{"compound": "Zr2ZnIn", "space_group": "Pmmm", "method": "HISS", "B_0 [GPa]": 105}
{"compound": "CaMg2Sb2", "space_group": "P-3m1", "system": "+1% uniaxial strain along [11-20]", "method": "revPBE0", "computed min. direct gap [eV]": 2.645}
{"compound": "SnS2", "space_group": "R-3m", "system": "+1.5% uniaxial strain along [1-100]", "method": "r²SCAN+D3(BJ)", "strain energy per atom [meV per atom]": 1.934, "uniaxial stress σ (positive in tension) [GPa]": 1.787}
{"compound": "Ba4SeSH4", "space_group": "Cmmm", "method": "LDA", "E_f [eV per atom]": -1.19}
{"compound": "orthorhombic SrCuBiS₃", "space_group": "Cmcm, #63", "method": "PBEsol", "remark": "without LO-TO splitting", "maximum zone-center phonon frequency (no LO-TO splitting) [cm^-1]": 272}
{"compound": "orthorhombic HfTi₃", "space_group": "Cmcm, #63", "method": "PBEsol", "electronic DOS in a window of about ±0.2 eV centered on the Fermi energy [states/eV per atom]": 1.133}
{"compound": "trigonal TiMoSi₂C₄", "space_group": "P3m1, #156", "system": "pressure: 8 GPa", "method": "HSE06", "computed band gap E_g [eV]": 0.00}
{"compound": "rhombohedral Gd₂N", "space_group": "R3̄m, #166", "method": "PBEsol", "remark": "without LO-TO splitting", "maximum zone-center phonon frequency (no LO-TO splitting) [cm^-1]": 383}
{"compound": "zinc-blende BeSe", "space_group": "F-43m", "system": "+1.5% shear strain between [001] and [110]", "method": "r2SCAN", "lowest optical-branch frequency at the BZ center (negative for an imaginary mode) [cm^-1]": 487.4, "average κ_L at room temperature [W m⁻¹ K⁻¹]": 101.8, "average lattice thermal conductivity of the isotopically pure crystal at room temperature [W m⁻¹ K⁻¹]": 245.5}
{"compound": "trigonal Pd₃AgCu₂", "space_group": "P3̄m1, #164", "method": "PBEsol", "resistivity ρ at 300 K [micro-ohm cm]": 3.0}
{"compound": "rutile VO₂", "method": "PBEsol+SOC", "magnetic moment [Bohr magnetons per atom]": 0.33}
{"compound": "cubic V₆PtCd", "space_group": "Pm3̄, #200", "method": "PBEsol", "cell volume per atom [Å³ per atom]": 13.9}
{"compound": "trigonal Bi₄As₂S₃", "space_group": "P3̄m1, #164", "method": "PET-MAD-S 1.6+D3(BJ) (machine-learned potential)", "elastic constant C44 [GPa]": 25.79, "Hill-averaged Poisson ratio": 0.279}
{"compound": "trigonal BaPBiO₆", "space_group": "P312, #149", "method": "PBEsol", "static ε_r": 13.2}
{"compound": "orthorhombic Ca₂CdNi₂", "space_group": "Immm, #71", "method": "vdW-DF-cx", "electronic DOS in a window of about ±0.2 eV centered on the Fermi energy [states/eV per atom]": 0.528}
{"compound": "tetragonal La₂InGa", "space_group": "P4/mmm, #123", "method": "PBEsol", "computed band gap E_g [eV]": 0.00}